Calculated properties

Task: estimate the DFT-r2SCAN result for the Cu₅S₄ (1 0 1) surface (space group I4̄2m, No. 121).
Answer: work function Φ 5.96 eV

Task: estimate the DFT-r2SCAN result for the HfNb₂Mo (0 1 0) surface (space group Immm, No. 71).
Answer: work function Φ 4.56 eV

Q: What does DFT-r2SCAN give for the (100) surface of AuIn2 (space group Fm-3m)?
A: The work function Φ is 4.35 eV.

Q: What does DFT-r2SCAN give for the (310) surface of NiP3 (space group Im-3) (no spin)?
A: The work function Φ is 5.12 eV.

Q: What does DFT-r2SCAN give for the Zr₂S (1 0 0) surface (space group Pnnm, No. 58)?
A: The work function Φ is 3.97 eV.

Q: What does DFT-r2SCAN give for the WIr₂ (1 0 0) surface (space group Pnma, No. 62)?
A: The work function Φ is 5.00 eV.

Task: estimate the DFT-r2SCAN result for the WCoB (0 1 3) surface (space group Pnma, No. 62) (ISPIN = 1).
Answer: work function Φ 4.75 eV

Q: What does DFT-r2SCAN give for the Ti₈O₁₃ (0 0 1) surface (space group C2/m, No. 12)?
A: The work function Φ is 4.55 eV.

Q: What does DFT-r2SCAN give for the (01-12) surface of Ca5Al2 (space group R-3m)?
A: The work function Φ is 2.53 eV.

Task: estimate the DFT-r2SCAN result for the PuNi3-type YNi₃ (0001) surface.
Answer: work function Φ 3.06 eV

Q: What does DFT-r2SCAN give for the CaMn₆GaGe₅ (112̄0) surface (space group P6̄m2, No. 187)?
A: The work function Φ is 3.81 eV.

Q: What does DFT-r2SCAN give for the (116) surface of TaCo2Al5 (space group I4/mmm) (no spin)?
A: The work function Φ is 4.40 eV.

Q: What does DFT-PBEsol give for the MgCoGa (0 3 1) surface (space group Imma, No. 74)?
A: The work function Φ is 4.05 eV.

Task: estimate the DFT-r2SCAN result for the Sc₆SbSe₄ (0 0 1) surface (space group Cmcm, No. 63).
Answer: work function Φ 2.51 eV

Task: estimate the DFT-r2SCAN result for the (1 1 0) surface of iron monoaluminide (FeAl) (space group P4/mmm, No. 123).
Answer: work function Φ 4.58 eV

Q: What does DFT-r2SCAN give for the CaFe₄B₄ (1 1 0) surface (space group P4₂/n, No. 86)?
A: The work function Φ is 2.70 eV.